O at the (10-13)[1-210] symmetric tilt grain boundary in hcp Ru, interstitial, 2.25 solute atoms per nm² by r2SCAN -> shortest O-Ru distance 1.96 Å, Bader charge of the O solute -1.02 e, expansion normal to the boundary, relative to the clean one 0.11 Å